Task: estimate the r2SCAN meta-GGA result for B3 zinc(II) oxide.
Answer: formation energy per atom -1.63 eV per atom
In experiments on ZnO (wurtzite, P63mc), the formation enthalpy is -350.5 kJ/mol, or -1.816 eV/atom (298.15 K).

Task: estimate the r2SCAN meta-GGA result for Al2HfN3 (P6_3mc, hexagonal).
Answer: formation energy per atom -1.43 eV per atom

Q: What does r2SCAN meta-GGA give for Hf2SiO6 (P2/c)?
A: The formation energy per atom is -3.52 eV per atom.

Q: What does r2SCAN meta-GGA give for PbTcO3 (R-3c, rhombohedral)?
A: The formation energy per atom is -1.50 eV per atom.

Q: What does r2SCAN+U give for orthorhombic perovskite CeMnO3?
A: The formation energy per atom is -3.00 eV per atom.

Task: estimate the r2SCAN+U result for Co5O4(AsO4) (F-43m, cubic).
Answer: formation energy per atom -1.29 eV per atom

Task: estimate the r2SCAN meta-GGA result for TiRu3B2 (P-62m).
Answer: formation energy per atom -0.47 eV per atom

Task: estimate the r2SCAN+rVV10 result for SnGeO4 (P2/c, monoclinic).
Answer: formation energy per atom -1.90 eV per atom

Q: What does r2SCAN meta-GGA give for Sr3Al5P (Pmmn, orthorhombic)?
A: The formation energy per atom is -0.45 eV per atom.

Task: estimate the r2SCAN+rVV10 result for Zn3NiS5 (Pmn2_1, orthorhombic).
Answer: formation energy per atom -0.76 eV per atom

Q: What does r2SCAN+rVV10 give for Sc3InSe6 (C2/c)?
A: The formation energy per atom is -1.64 eV per atom.

Task: estimate the r2SCAN+U+rVV10 result for Bi2FePdO6 (Pc, monoclinic).
Answer: formation energy per atom -1.22 eV per atom

Task: estimate the r2SCAN meta-GGA result for Li2CrNbO4 (P6_3/mmc, hexagonal).
Answer: formation energy per atom -2.52 eV per atom

Task: estimate the r2SCAN+rVV10 result for CuP (P2_1/c, monoclinic) (no spin).
Answer: formation energy per atom -0.02 eV per atom

Q: What does r2SCAN meta-GGA give for Ag2Cu3O6 (C2/m)?
A: The formation energy per atom is -0.45 eV per atom.

Task: estimate the r2SCAN meta-GGA result for Mn5GaN2 (Cmcm).
Answer: formation energy per atom -0.43 eV per atom

Task: estimate the r2SCAN meta-GGA result for Co2Sn2Ge (P-6m2, hexagonal).
Answer: formation energy per atom 0.14 eV per atom

Q: What does r2SCANh give for wolframite-type indium orthovanadate (P2/c, monoclinic)?
A: The formation energy per atom is -2.23 eV per atom.

Task: estimate the r2SCAN meta-GGA result for PdPt2Au (P2/m, monoclinic).
Answer: formation energy per atom -0.01 eV per atom

Q: What does r2SCAN+rVV10 give for KMgAs (P4/nmm, tetragonal)?
A: The formation energy per atom is -0.85 eV per atom.

Q: What does r2SCAN meta-GGA give for YMgIr2BeZn (Cm, monoclinic)?
A: The formation energy per atom is -0.57 eV per atom.

Task: estimate the r2SCAN meta-GGA result for Heusler Rh2MnSn (Fm-3m, cubic).
Answer: formation energy per atom -0.60 eV per atom

Task: estimate the r2SCAN meta-GGA result for SrIn2ZrN4 (P3m1, trigonal).
Answer: formation energy per atom -0.81 eV per atom

Q: What does r2SCAN meta-GGA give for CaPtH6 (F-43m)?
A: The formation energy per atom is -0.48 eV per atom.